Computed values

formula; symmetry; functional; result
La2MgAg3Al4; P-4m2; r2SCAN; "EFG Vzz (La) 7.41 ×10²¹ V/m²; η of the EFG at La 0.13; unsigned quadrupole coupling constant (QCC) of La 36.9 MHz; highest-frequency La NQR line 7.90 MHz; EFG Vzz (Mg) -1.01 ×10²¹ V/m²; η of the EFG at Mg 0.00"
InSn3Te4; #123; r2SCAN+rVV10; "EFG Vzz (In) 1.49 ×10²¹ V/m²; η of the EFG at In 0.00; unsigned quadrupole coupling constant (QCC) of In 27.8 MHz; highest-frequency In NQR line 4.64 MHz"
Rb2Ag2SnTe4; #42; r2SCAN+rVV10; "EFG Vzz (Sn) -0.89 ×10²¹ V/m²; η of the EFG at Sn 0.59"
Y2Ir4CuGa3; P-4m2; r2SCAN; "EFG Vzz (Y) 2.59 ×10²¹ V/m²; η of the EFG at Y 0.04; EFG Vzz (Cu) -1.95 ×10²¹ V/m²; η of the EFG at Cu 0.00; unsigned quadrupole coupling constant (QCC) of Cu 10.4 MHz; highest-frequency Cu NQR line 5.19 MHz"
Ca6Si2O; #225; r2SCAN; "EFG Vzz (Ca) -2.94 ×10²¹ V/m²; η of the EFG at Ca 0.00; unsigned quadrupole coupling constant (QCC) of Ca 2.90 MHz; highest-frequency Ca NQR line 0.622 MHz; EFG Vzz (Si) 0.00 ×10²¹ V/m²; EFG Vzz (O) 0.00 ×10²¹ V/m²"
sodium aluminum molybdate; #164; r2SCAN; "EFG Vzz (Na) -1.29 ×10²¹ V/m²; η of the EFG at Na 0.00; unsigned quadrupole coupling constant (QCC) of Na 3.25 MHz; highest-frequency Na NQR line 1.62 MHz; EFG Vzz (Al) -0.188 ×10²¹ V/m²; η of the EFG at Al 0.00"
Fe6Ge2N; P4/mmm; r2SCAN; "EFG Vzz (Ge) 0.77 ×10²¹ V/m²; η of the EFG at Ge 0.00; unsigned quadrupole coupling constant (QCC) of Ge 3.66 MHz; highest-frequency Ge NQR line 0.610 MHz; EFG Vzz (N) -0.26 ×10²¹ V/m²; η of the EFG at N 0.00"
Mo2Cr; #63; r2SCAN; "EFG Vzz (Cr) 0.81 ×10²¹ V/m²; η of the EFG at Cr 0.87; unsigned quadrupole coupling constant (QCC) of Cr 2.93 MHz; highest-frequency Cr NQR line 1.64 MHz"